DFT results

| Formula | System | Method | Remark | Result |
|---|---|---|---|---|
| H-terminated Ru(0001) with one H atom in every fcc hollow | reaction HfCp(NMe2)3 → Hf(C5H5)(NMe2)2* + NMe2* (HfCp(NMe2)3 = (cyclopentadienyl)tris(dimethylamido)hafnium), supercell area of 1.01 nm² | optB88-vdW//r2SCAN+rVV10 | not checked against measurements | reaction energy (from the separated reactants to the adsorbed products) -0.20 eV |
| hydroxyl-covered (-111) face of monoclinic-phase HfO2 with 2.3 singly coordinated and 2.3 bridging OH species per nm² | reaction O-H* + Ru(EtCp)2 → O-Ru(EtCp)* + EtCpH (Ru(EtCp)2 = bis(ethylcyclopentadienyl)ruthenium) at a full inhibitor layer of (dimethylamino)trimethylsilane (bound by SiMe3(NMe2) + H* → SiC3H9* + C2H7N; 3.1 per nm²), less one molecule per cell,, surface cell area 1.31 nm², p = 10 Pa | transition-state theory on ωB97M-V//r2SCAN+rVV10 | not checked against measurements; the reference layer relaxed to a lower form; with estimated vibrations | Arrhenius activation energy of the reaction from the adsorbed state (250 °C) 2.35 eV; log10 of the rate constant of the reaction from the adsorbed state in s⁻¹ (250 °C) -9.5; log10 of the reaction probability per collision (250 °C) -21.5 |
| Si0.5Ge0.5(100)-(2×1), with one H on each dimer atom | reaction Si-H* + SiCl4 → Si-Cl* + SiHCl3, 1.22 nm² cell, gas at 10 Pa | transition-state theory on ωB97M-V//r2SCAN+rVV10 | r2SCAN+rVV10 missed its lab check on sticking probabilities; one random arrangement of the alloy; with estimated vibrations | log10 of the rate constant of the reaction from the adsorbed state in s⁻¹ (250 °C) -4.8 |
| bare (110) face of tungsten | reaction Al(iBu)3 → C12H26Al* + H* (by C-H scission; Al(iBu)3 = triisobutylaluminium) at a full inhibitor layer of (dimethylamino)trimethylsilane (bound by SiMe3(NMe2) → SiC5H14N* + ½ H2; 2.0 per nm²), supercell area of 1.48 nm² | rev-vdW-DF2//r2SCAN+rVV10 | not checked against measurements; the inhibitors move aside, over an unknown barrier | transition-state energy (relative to the separated reactants) 0.88 eV; activation barrier (from the adsorbed state) 1.61 eV; shift of the transition-state energy by the inhibitor (inhibited less uninhibited surface, each at its best site) 3.08 eV; reaction energy (from the separated reactants to the adsorbed products) -0.07 eV |